Q: What does PBE give for CaF2-type NiSi2 (+2.4% [001] uniaxial strain)?
A: The density of states within about 0.2 eV of the Fermi energy is 0.303 states/eV per atom, the mean magnitude of the group velocity on the Fermi surface is 6.860 10⁵ m/s, the E_strain is 1.737 meV atom⁻¹ and the σ_uniaxial (tensile > 0) is 1.862 GPa.

Task: estimate the PBE result for YSc2GaN4 (R-3m) (R-3m order with 40% unlike pairs).
Answer: volume 11.9 Å³ per atom

Q: What does PBE give for W3O8 (Cmmm) (ε_biax = +0.75% in the (001) plane)?
A: The a-axis length is 6.592 Å, the lattice constant b is 10.37 Å, the c is 3.810 Å, the density is 8.669 g cm⁻³, the average nearest-neighbour interatomic distance is 1.926 Å and the minimum first-shell coordination distance d_min of W is 1.905 Å.

Task: estimate the PBE result for HgNaP (P4/nmm).
Answer: B0 41 GPa

Task: estimate the PBE+D3(BJ) result for InGaSe2 (R3m).
Answer: hole effective mass (harmonic mean over directions) 0.121 m0, Hill shear modulus 17.47 GPa, E_Hill 43.55 GPa, elastic stiffness c11 75.23 GPa and elastic stiffness c12 21.52 GPa

Task: estimate the PBE0@PBE result for Hg3K2Si2S8 (C2).
Answer: computed minimum vertical band gap 3.870 eV

Q: What does r2SCAN+D3(BJ) give for SnSb2O4 (R-3m) (at 0.5 GPa)?
A: The density of states at the Fermi level is 0.164 states/eV per atom.

Task: estimate the r2SCAN result for InNaO (P4/mmm) (+1.2% biaxial strain in the (001) plane).
Answer: density of states within about 0.2 eV of the Fermi energy 0.200 states/eV per atom and mean magnitude of the group velocity on the Fermi surface 6.025 10⁵ m/s

Task: estimate the PBE result for ScBa6K (P-6m2).
Answer: density 3.344 g cm⁻³, average nearest-neighbour interatomic distance 4.226 Å, a-axis length 8.606 Å, c 7.030 Å and average nearest-neighbor distance at the 12-coordinate K site 4.309 Å

Task: estimate the PBE result for InGaPSb (Cm).
Answer: E_f -0.18 eV atom⁻¹

Task: estimate the PET-OMat-S (machine-learned potential) result for Co4YCeSi4 (C2/m).
Answer: volume 14.9 Å³ per atom

Task: estimate the PBEsol result for ordered Sc0.8In0.2N (C2/m).
Answer: hole effective mass (harmonic mean over directions) 0.512 m0

Q: What does r2SCAN give for double perovskite AgRb2SbCl6?
A: The volume is 29.9 Å³ per atom.

Q: What does SevenNet-l3i5 (machine-learned potential) give for L11 CuNi (R-3m)?
A: The energy difference ΔE with respect to the P-6m2 phase is -1.37 meV atom⁻¹.

Task: estimate the PBEsol result for InGa2ScN4 (P3m1) (-0.5% uniaxial strain along [0001]) (remark: doubtful).
Answer: relative permittivity εr (electronic contribution, averaged over directions) 6.758

Q: What does PBEsol give for Sn2Al2MnRe (P-4m2)?
A: The density of states within about 0.2 eV of the Fermi energy is 0.353 states/eV per atom, the spin polarization around the Fermi energy is -31.05 % and the maximum atom-resolved spin moment is 2.646 μ_B.

Task: estimate the TPSS result for AlFeSc2O6 (Fm-3m).
Answer: magnetic moment per atom 0.10 μ_B/atom

Q: What does PBEsol give for an ultrathin sheet of ordered Hg0.5Zn0.5Cl2 (lattice fixed to that of HgZnBr4)?
A: The IP is 7.54 eV.

Task: estimate the PET-MAD-S 1.6+D3(BJ) (machine-learned potential) result for In8Te3Se3S2 (P3m1) (applied [11-20]–[0001] shear of +2.4%).
Answer: E_strain 0.463 meV atom⁻¹ and shear stress component 0.209 GPa

Q: What does GW (G0W0@PBE) give for ZrCl4 (P2/c)?
A: The computed minimum vertical band gap is 5.951 eV.

Q: What does PBEsol give for ordered Ga0.5Al0.5Sb (P3m1)?
A: The volume is 28.7 Å³ per atom.

Task: estimate the PET-OMat-S (machine-learned potential) result for In2GaAlSb4 (Cm).
Answer: B0 41 GPa

Task: estimate the PBEsol result for In2Fe3 (R-3m) (ε_biax = +1% in the (0001) plane).
Answer: a-axis length 5.270 Å, c 19.31 Å, density 8.520 g cm⁻³, average nearest-neighbour interatomic distance 2.532 Å, minimum first-shell coordination distance d_min of Fe 2.427 Å and maximum first-shell bond length around iron 2.794 Å

Q: What does PET-OMAD-S (machine-learned potential) give for HfTa4C5 (C2/m) (remark: without LO-TO splitting)?
A: The highest Γ-point phonon frequency is 674 1/cm.